Calculated properties

compound & space group & theory & result & observed \\
\hline
hexagonal SrSiC$_{3}$ & P6/mmm & r2SCAN & total magnetic moment per atom 0.00 μB/atom & - \\
orthorhombic RhBi$_{3}$ & Pnma & r2SCAN+rVV10 & density 11.25 g cm⁻³; E$_{compound}$ − E$_{competing}$ phases 41 meV/atom; energy of cohesion 3.50 eV/atom; density of states at the Fermi level 0.52 per eV per atom & density 11.34 g/cm³ (powder, 293 K, annealed at 250 C, immersion in CCl4) \\
defect chalcopyrite CdIn2Se4 & I-4 & DD-RSH-CAM with spin-orbit coupling & theoretical electronic band gap 2.10 eV & band gap 1.3 eV (β, indirect, absorption edge) \\
tetragonal Nb$_{4}$N$_{5}$(100) surface & I4/m & r2SCAN & E$_{vac}$ − E$_{F}$ 3.74 eV & - \\
tetragonal LuZrN$_{2}$ & P4/nmm & r2SCAN & density 9.70 g cm⁻³; E$_{compound}$ − E$_{competing}$ phases 20 meV/atom; energy of cohesion 6.90 eV/atom; density of states at the Fermi level 0.20 per eV per atom & - \\
orthorhombic IrAsS & Pmn2$_{1}$ & r2SCAN & cell volume per atom 16.9 Å3/atom & - \\
johannsenite (CaMnSi$_{2}$O$_{6}$) & - & r2SCAN+U & elongation of the equilibrium crystal shape 1.19; flatness of the equilibrium crystal habit 1.16; fractional area of the dominant set of symmetry-equivalent faces on the Wulff polyhedron 54 %; Wulff-shape surface energy Σγ_hkl A$_{hkl}$/ΣA_hkl 0.95 J m⁻²; energy of formation for a particle 5 nanometres in size -2.948 eV/atom; degree of sphericity of the equilibrium crystal habit 0.88 & - \\
CaBi2O6 & P-31m & HSE06 & theoretical electronic band gap 2.63 eV & - \\